First-principles data

Calculations on Ta substituting for Mo (next to 6 Mo and 2 W) in WMo4 [C2/m] (3.57% Ta) with r²SCAN yield a DOS within ~0.4 eV of EF of 0.531 states/eV per atom.

With PBEsol, we obtain for neutral interstitial La (La_i) in Chevrel-phase lanthanum molybdenum sulfide (30-atom host supercell) (remark: doubtful: the average over energy may be far from the value at the Fermi level itself, and can even change the other way) a DOS within ~0.4 eV of EF of 0.154 states/eV per atom.

Calculations on a neutral Zr vacancy (V_Zr) in rhombohedral HfZrC2 [R-3m] (28-atom host supercell) with r²SCAN+SOC yield a DOS within ~0.4 eV of EF of 0.287 states/eV per atom.

Calculations on a neutral Nb-on-Se antisite in NbWS3Se [P3m1] (under +2% of biaxial strain in the (0001) plane, 24-atom cell) with LDA yield a DOS within ~0.4 eV of EF of 0.321 states/eV per atom.

Calculations on alpha-elemental tin with rev-vdW-DF2 (remark: doubtful) yield a DOS within ~0.4 eV of EF of 0.091 states/eV per atom.

Calculations on orthorhombic K2WBr3Cl3 [Fmm2] with WC (remark: doubtful) yield a DOS within ~0.4 eV of EF of 0.746 states/eV per atom.

With LDA, we obtain for trigonal Ti2ZrSSe5 [P3m1] a DOS within ~0.4 eV of EF of 0.275 states/eV per atom.

Calculations on trigonal NbMo3Se5Te3 [P3m1] with LDA yield a DOS within ~0.4 eV of EF of 0.260 states/eV per atom and a highest spin moment of any atom of 0.000 μ_B.

Calculations on Bi substituting for Sn in a sheet of SnPtSe4 (25% Bi) with PBE yield a DOS within ~0.4 eV of EF of 0.155 states/eV per atom.

Calculations on tetragonal Ca2Cd6SiGe [P4mm] with PBEsol yield a DOS within ~0.4 eV of EF of 0.381 states/eV per atom.

With r²SCAN+rVV10, we obtain for monoclinic IrPtPd2Si4 [Pm] a DOS within ~0.4 eV of EF of 0.216 states/eV per atom.

With PBEsol, we obtain for TaNbCo4 [F-43m] a DOS within ~0.4 eV of EF of 1.453 states/eV per atom and a spin polarization ratio near the Fermi energy of -5.20 %.

Calculations on As substituting for N (next to 4 Hf and 2 Ti) in HfTiN2 [P4/mmm] (12.5% As) with PBEsol yield a DOS within ~0.4 eV of EF of 0.399 states/eV per atom.

With rSCAN, we obtain for PbSiGe6 [Amm2] a DOS within ~0.4 eV of EF of 0.067 states/eV per atom.

With PBEsol, we obtain for hexagonal HfZr4 [P-6m2] a DOS within ~0.4 eV of EF of 1.117 states/eV per atom.

With vdW-DF-C09, we obtain for a neutral Ir vacancy (V_Ir) in orthorhombic IrPtSi2 [Pmc21] (32-atom host supercell) a DOS within ~0.4 eV of EF of 0.208 states/eV per atom.